DFT results

At the r2SCAN level, trigonal N39Nb6Ti30W (space group P-31m, no. 162) (rich: N) shows a surface energy γ of the lowest-energy face in its most stable termination at the nitrogen-rich limit of 1.98 J/m².
According to r2SCAN, hexagonal CN2Re7 (space group P6_3/mmc, no. 194) has a surface energy γ of the lowest-energy face in its most stable termination at the nitrogen-rich limit of 1.33 J/m² and a WF of the most easily formed facet in its most stable termination at the nitrogen-rich chemical potential limit of 6.75 eV.
According to r2SCAN, orthorhombic Al8Mo11N24Re (space group Pmm2, no. 25) has a surface energy γ of the lowest-energy face in its most stable termination at the nitrogen-rich limit of 2.02 J/m².
According to r2SCAN, hexagonal B8N2PtZr7 (space group P-6m2, no. 187) (rich: N) has a surface energy γ of the lowest-energy face in its most stable termination at the nitrogen-rich limit of 1.86 J/m² and a WF of the most easily formed facet in its most stable termination at the nitrogen-rich chemical potential limit of 3.93 eV.
According to r2SCAN, orthorhombic AuN4PdRe2 (space group Pmmm, no. 47) has a surface energy γ of the lowest-energy face in its most stable termination at the nitrogen-rich limit of 0.78 J/m².
At the r2SCAN level, Zr4SiB2N2 (space group P-6m2) (rich: N) shows a surface energy γ of the lowest-energy face in its most stable termination at the nitrogen-rich limit of 2.08 J/m².
At the r2SCAN level, hexagonal AsB5N4Zr8 (space group P6_3/mmc, no. 194) (rich: N) shows a surface energy γ of the lowest-energy face in its most stable termination at the nitrogen-rich limit of 1.82 J/m² and a WF of the most easily formed facet in its most stable termination at the nitrogen-rich chemical potential limit of 5.65 eV.
At the r2SCAN level, hexagonal N18Ta2W9 (space group P-62m, no. 189) (rich: N) shows a surface energy γ of the lowest-energy face in its most stable termination at the nitrogen-rich limit of 1.89 J/m² and a WF of the most easily formed facet in its most stable termination at the nitrogen-rich chemical potential limit of 4.68 eV.
At the r2SCAN level, hexagonal N6Ta5 (space group P6_3/mcm, no. 193) (rich: N) shows a surface energy γ of the lowest-energy face in its most stable termination at the nitrogen-rich limit of 1.92 J/m².
At the r2SCAN level, hexagonal CuN3W2 (space group P6_3/mmc, no. 194) (rich: N) shows a surface energy γ of the lowest-energy face in its most stable termination at the nitrogen-rich limit of 2.01 J/m² and a WF of the most easily formed facet in its most stable termination at the nitrogen-rich chemical potential limit of 5.41 eV.
At the r2SCAN level, trigonal Au2N6Ti7 (space group P-3m1, no. 164) (rich: N) shows a surface energy γ of the lowest-energy face in its most stable termination at the nitrogen-rich limit of 0.82 J/m² and a WF of the most easily formed facet in its most stable termination at the nitrogen-rich chemical potential limit of 4.88 eV.